Calculated properties

When GePt2 in Fm-3m is calculated with r2SCAN, the D_calc is 15.50 g cm⁻³, the E_hull (compound itself excluded from the hull) is 33 meV per atom, the cohesive energy (E_coh) is 5.47 eV per atom and the DOS(EF) is 0.71 per eV per atom. We ran r2SCAN on BiKO2 in C2/c and found that its D_calc is 6.09 g cm⁻³, its E_hull (compound itself excluded from the hull) is -42 meV per atom and its cohesive energy (E_coh) is 3.70 eV per atom. When Pd3Tl2Bi in P6/mmm is calculated with r2SCAN+rVV10, the D_calc is 12.00 g cm⁻³, the E_hull (compound itself excluded from the hull) is 83 meV per atom, the cohesive energy (E_coh) is 3.61 eV per atom and the DOS(EF) is 0.59 per eV per atom. We ran PBEsol on L12 Pd3Au in Pm-3m and found that its D_calc is 14.16 g cm⁻³ and its DOS(EF) is 1.49 per eV per atom. We ran r2SCAN+rVV10 on AsCl6Cs in P1 and found that its D_calc is 2.98 g cm⁻³, its E_hull (compound itself excluded from the hull) is 59 meV per atom and its cohesive energy (E_coh) is 2.57 eV per atom. We ran r2SCAN on B4Rh3Tc4 in Fmmm and found that its D_calc is 9.88 g cm⁻³, its E_hull (compound itself excluded from the hull) is 239 meV per atom, its cohesive energy (E_coh) is 6.15 eV per atom and its DOS(EF) is 0.65 per eV per atom. We ran r2SCAN on BaO6RaTi2 in R3m and found that its D_calc is 6.85 g cm⁻³, its E_hull (compound itself excluded from the hull) is 5 meV per atom and its cohesive energy (E_coh) is 6.34 eV per atom. We ran r2SCAN+rVV10 on Br12CdY4 in C2/m and found that its D_calc is 3.85 g cm⁻³, its E_hull (compound itself excluded from the hull) is 67 meV per atom and its cohesive energy (E_coh) is 4.09 eV per atom. Experiment gives GeLi2S4Sr (I-42m) a density of 3.027 g/cm³ (tetragonal, calculated from X-ray cell). When GeLi2S4Sr in I-42m is calculated with r2SCAN, the D_calc is 2.98 g cm⁻³, the E_hull (compound itself excluded from the hull) is -40 meV per atom and the cohesive energy (E_coh) is 4.02 eV per atom. We ran r2SCAN+rVV10 on KPd3Bi2Te2 in P-3m1 and found that its D_calc is 8.30 g cm⁻³, its E_hull (compound itself excluded from the hull) is 14 meV per atom, its cohesive energy (E_coh) is 3.56 eV per atom and its DOS(EF) is 0.27 per eV per atom. When CuHTi in P4/mmm is calculated with r2SCAN, the D_calc is 6.26 g cm⁻³, the E_hull (compound itself excluded from the hull) is 127 meV per atom, the cohesive energy (E_coh) is 3.85 eV per atom and the DOS(EF) is 0.54 per eV per atom. When Na2O2Sn in Pbca is calculated with r2SCAN+rVV10, the D_calc is 4.08 g cm⁻³, the E_hull (compound itself excluded from the hull) is 26 meV per atom and the cohesive energy (E_coh) is 3.90 eV per atom. In experiments on FTl (Pbcm), the density is 8.23 g/cm³ (277 K) and the cohesive energy is 582 kJ/mol (heats of formation). When FTl in P4/nmm is calculated with r2SCAN+rVV10, the D_calc is 9.12 g cm⁻³, the E_hull (compound itself excluded from the hull) is -237 meV per atom and the cohesive energy (E_coh) is 3.51 eV per atom. When Sr(HF)2(HF2)F in Pcca is calculated with r2SCAN, the D_calc is 3.15 g cm⁻³, the E_hull (compound itself excluded from the hull) is 9 meV per atom and the cohesive energy (E_coh) is 4.01 eV per atom. We ran r2SCAN on Cu2Sn2Sr in C2/m and found that its D_calc is 6.72 g cm⁻³, its E_hull (compound itself excluded from the hull) is -2 meV per atom, its cohesive energy (E_coh) is 3.60 eV per atom and its DOS(EF) is 0.37 per eV per atom. We ran r2SCAN on Au4Cd in I4/m and found that its D_calc is 16.67 g cm⁻³, its E_hull (compound itself excluded from the hull) is 1 meV per atom, its cohesive energy (E_coh) is 3.08 eV per atom and its DOS(EF) is 0.27 per eV per atom. When B6Os8Y3 in Fmmm is calculated with r2SCAN+rVV10, the D_calc is 13.45 g cm⁻³, the E_hull (compound itself excluded from the hull) is 50 meV per atom, the cohesive energy (E_coh) is 7.44 eV per atom and the DOS(EF) is 0.61 per eV per atom. As measured, NSi (phase not stated) has a density of 3.17 g/cm³ (silicocyanogen, (Si2N2)x). When NSi in Cmc21 is calculated with r2SCAN, the D_calc is 2.78 g cm⁻³ and the cohesive energy (E_coh) is 5.71 eV per atom. When Cl6HfZr in P-31m is calculated with r2SCAN+D4, the D_calc is 3.72 g cm⁻³ and the E_hull (compound itself excluded from the hull) is 41 meV per atom. Measurements on Mg(OH)2 (P-3m1) find a density of 2.39 g/cm³ (brucite). When brucite Mg(OH)2 in P-3m1 is calculated with rev-vdW-DF2, the D_calc is 2.38 g cm⁻³ and the E_hull (compound itself excluded from the hull) is -16 meV per atom. We ran r2SCAN on PaSb in R-3m and found that its D_calc is 9.72 g cm⁻³, its E_hull (compound itself excluded from the hull) is 8 meV per atom, its cohesive energy (E_coh) is 5.07 eV per atom and its DOS(EF) is 0.23 per eV per atom. When CaS2Sn in P4/mmm is calculated with vdW-DF3-opt2, the D_calc is 3.91 g cm⁻³, the E_hull (compound itself excluded from the hull) is 29 meV per atom and the DOS(EF) is 0.00 per eV per atom. When ClCsO2 in Cmcm is calculated with r2SCAN+rVV10, the D_calc is 3.78 g cm⁻³, the E_hull (compound itself excluded from the hull) is 350 meV per atom and the cohesive energy (E_coh) is 2.80 eV per atom. We ran r2SCAN+rVV10 on HfSc2Se4 in P2/m and found that its D_calc is 6.30 g cm⁻³, its cohesive energy (E_coh) is 5.46 eV per atom and its DOS(EF) is 0.395 per eV per atom. We ran r2SCAN on AsNaZn in Pca21 and found that its D_calc is 3.98 g cm⁻³, its E_hull (compound itself excluded from the hull) is 76 meV per atom and its cohesive energy (E_coh) is 2.27 eV per atom. When In3Mg in Pm-3m is calculated with r2SCAN, the D_calc is 6.30 g cm⁻³, the cohesive energy (E_coh) is 2.30 eV per atom and the DOS(EF) is 0.32 per eV per atom. When MoTa4Te2 in I4/mmm is calculated with r2SCAN+rVV10, the D_calc is 12.38 g cm⁻³, the E_hull (compound itself excluded from the hull) is 62 meV per atom, the cohesive energy (E_coh) is 6.55 eV per atom and the DOS(EF) is 0.45 per eV per atom. Experiment gives Cd2P2Se6 (R-3) a density of 5.2 g/cm³ (rhombohedral, calculated from X-ray cell). We ran r2SCAN+rVV10 on Cd2P2Se6 in R-3 and found that its D_calc is 5.08 g cm⁻³, its E_hull (compound itself excluded from the hull) is -85 meV per atom and its cohesive energy (E_coh) is 3.00 eV per atom. We ran r2SCAN+rVV10 on Bi4I2Pd in I4/mcm and found that its D_calc is 8.20 g cm⁻³, its E_hull (compound itself excluded from the hull) is 130 meV per atom, its cohesive energy (E_coh) is 2.67 eV per atom and its DOS(EF) is 0.40 per eV per atom. We ran r2SCAN+rVV10 on WTe2Br in Pmmn and found that its D_calc is 8.23 g cm⁻³, its E_hull (compound itself excluded from the hull) is 196 meV per atom, its cohesive energy (E_coh) is 3.78 eV per atom and its DOS(EF) is 0.55 per eV per atom. When Tm3ScTe6 in Fdd2 is calculated with r2SCAN, the D_calc is 6.62 g cm⁻³ and the E_hull (compound itself excluded from the hull) is 1 meV per atom. We ran r2SCAN on CuLaNi4 in P-6m2 and found that its D_calc is 8.51 g cm⁻³, its E_hull (compound itself excluded from the hull) is 2 meV per atom, its cohesive energy (E_coh) is 4.63 eV per atom and its DOS(EF) is 0.74 per eV per atom.